{"compound": "gaseous HOBr", "system": "name: hypobromous acid", "method": "ωB97M-V without VV10//ωB97X-D3(BJ)", "remark": "not checked against measurements", "orientationally averaged static electronic polarizability [Å^3]": 4.32}
{"compound": "gaseous Co(CO)2(NO)(NCMe)", "system": "name: (acetonitrile)dicarbonyl(nitrosyl)cobalt", "method": "ωB97M-V without VV10//ωB97X-D3(BJ)", "remark": "not checked against measurements; spin-contaminated", "orientationally averaged static electronic polarizability [Å^3]": 16.5}
{"compound": "gaseous Mo(O)MeCl", "system": "name: chloro(methyl)oxomolybdenum", "method": "ωB97M-V without VV10//ωB97X-D3(BJ)", "remark": "not checked against measurements", "orientationally averaged static electronic polarizability [Å^3]": 10.5}
{"compound": "gaseous Cu(NH2)", "system": "name: amidocopper", "method": "ωB97M-V without VV10//ωB97X-D3(BJ)", "remark": "not checked against measurements", "orientationally averaged static electronic polarizability [Å^3]": 5.93}
{"compound": "gaseous SnH2F2", "system": "name: difluorodihydridotin", "method": "ωB97M-V without VV10//ωB97X-D3(BJ)", "remark": "not checked against measurements", "orientationally averaged static electronic polarizability [Å^3]": 5.47}
{"compound": "gaseous ZrF2(NMe2)2", "system": "name: bis(dimethylamido)difluorozirconium", "method": "ωB97M-V without VV10//ωB97X-D3(BJ)", "remark": "not checked against measurements", "orientationally averaged static electronic polarizability [Å^3]": 16.3}
{"compound": "gaseous Ta(SiH3)F4", "system": "name: tetrafluoro(silyl)tantalum", "method": "ωB97M-V without VV10//ωB97X-D3(BJ)", "remark": "not checked against measurements", "orientationally averaged static electronic polarizability [Å^3]": 10.9}
{"compound": "gaseous TaMe2", "system": "name: dimethyltantalum", "method": "ωB97M-V without VV10//ωB97X-D3(BJ)", "remark": "not checked against measurements", "orientationally averaged static electronic polarizability [Å^3]": 14.1}
{"compound": "gaseous Ir(NH2)2", "system": "name: diamidoiridium", "method": "ωB97M-V without VV10//ωB97X-D3(BJ)", "remark": "not checked against measurements", "orientationally averaged static electronic polarizability [Å^3]": 9.59}
{"compound": "gaseous SnCl2I", "system": "name: dichloroiodotin", "method": "ωB97M-V without VV10//ωB97X-D3(BJ)", "remark": "not checked against measurements", "orientationally averaged static electronic polarizability [Å^3]": 16.1}
{"compound": "gaseous Al(SiMe3)Cl2", "system": "name: dichloro(trimethylsilyl)aluminium", "method": "ωB97M-V without VV10//ωB97X-D3(BJ)", "remark": "not checked against measurements", "orientationally averaged static electronic polarizability [Å^3]": 18.1}
{"compound": "gaseous Si(OH)(OEt)2", "system": "name: diethoxo(hydroxo)silicon", "method": "ωB97M-V without VV10//ωB97X-D3(BJ)", "remark": "not checked against measurements", "orientationally averaged static electronic polarizability [Å^3]": 13.8}
{"compound": "gaseous Ni(OMe)2", "system": "name: dimethoxonickel", "method": "ωB97M-V without VV10//ωB97X-D3(BJ)", "remark": "not checked against measurements", "orientationally averaged static electronic polarizability [Å^3]": 10.0}
{"compound": "gaseous GaFBr", "system": "name: bromofluorogallium", "method": "ωB97M-V without VV10//ωB97X-D3(BJ)", "remark": "not checked against measurements", "orientationally averaged static electronic polarizability [Å^3]": 7.98}
{"compound": "gaseous TaH2", "system": "name: tantalum dihydride", "method": "ωB97M-V without VV10//ωB97X-D3(BJ)", "remark": "not checked against measurements; a ground state's spin is unsure", "orientationally averaged static electronic polarizability [Å^3]": 9.47}
{"compound": "gaseous GaO2", "system": "name: gallium dioxide", "method": "ωB97M-V without VV10//ωB97X-D3(BJ)", "remark": "not checked against measurements", "orientationally averaged static electronic polarizability [Å^3]": 5.45}